Q: What does LAK give for KInHf2Se6 (space group Amm2) (at 4 GPa)?
A: The density of states N(E) averaged over approximately EF ± 0.2 eV is 0.128 states/eV per atom.

Task: estimate the DFT-PBEsol result for ordered Ba0.5Sr0.5NbO3 (space group P4/mmm, tetragonal).
Answer: density of states N(E) averaged over approximately EF ± 0.2 eV 0.252 states/eV per atom